Simulation summary

Formula	Symmetry	System	expt.	Functional	Remark	Result
Pd2GeO6	No. 12	-	-	HSEsol	-	theoretical lowest direct band-gap energy E_dir 3.184 eV; harmonic average of the effective mass of holes over crystal directions 2.287 m₀
ScSb5Se6Te3	-	As incorporated on the Te sublattice (As_Te) (site 3 of 3) in a sheet, substitution level 1/9	-	r²SCAN	-	a-axis length 4.060 Å; b lattice parameter 21.31 Å; out-of-plane distance between the outermost atoms 7.059 Å; average bond length at the dopant site (3 nearest neighbors) 2.697 Å; relative variation of the area per atom -0.856 %
NiEu2BaO5	No. 71	-	-	r²SCAN	-	density of states within about 0.2 eV of the Fermi energy 0.489 states/eV per atom; spin polarisation of the electronic states near the Fermi level 99.99 %; maximum local spin moment 6.172 μ_B
CoRu4Hf5(101) surface	No. 123	6.3-Å-thick slab	-	GGA-PBEsol	-	work function Φ 3.75 eV
In8N5As3	No. 156	Pb incorporated on the In sublattice (Pb_In) (site 2 of 8), substitution level 1/24	-	r²SCAN+rVV10	-	density of states within about 0.4 eV of the Fermi energy 0.131 states/eV per atom
Ga2Pd4YCa	No. 187	neutral Y on the Ga site (Y_Ga), periodic cell with 32 atoms	-	GGA-PBEsol	-	density of states within about 0.4 eV of the Fermi energy 0.502 states/eV per atom
ilmenite-type lithium niobate	No. 148	Pb incorporated on the Nb sublattice (Pb_Nb), substitution level 1/8	undoped LiNbO3 (R3c): optical gap 3.7 eV (single crystal)	r²SCAN+rVV10	-	theoretical max. energy gap near E_F 3.058 eV; theoretical electronic gap between occupied and empty levels 0.000 eV
stannite Cu2HgGeS4	I-42m	Ta substituting for Ge, 1 in 4	-	optB88-vdW+U	doubtful	net spin magnetisation per cell 0.332 μ_B; maximum local spin moment 0.131 μ_B
Ca2MnSbO6	C2/m	neutral Ca-on-Sb antisite, 40-atom cell	-	r²SCAN	not the ground state	net spin magnetisation per cell 13 μ_B; maximum local spin moment 2.925 μ_B
Pt2Hf2Se5Te3	No. 6	-	-	r²SCAN+D3(BJ)	-	a-axis length 6.294 Å; b lattice parameter 3.807 Å; lattice constant c 12.57 Å
CoCeGe(100) surface	No. 129	6.1-Å-thick slab	-	GGA-PBEsol	-	density of states within about 0.2 eV of the Fermi energy 2.675 states/eV per atom; spin polarisation of the electronic states near the Fermi level 69.49 %; maximum local spin moment 0.656 μ_B
Si20C19Br	No. 156	-	-	HSE	-	theoretical max. energy gap near E_F 0.531 eV; theoretical electronic gap between occupied and empty levels 0.000 eV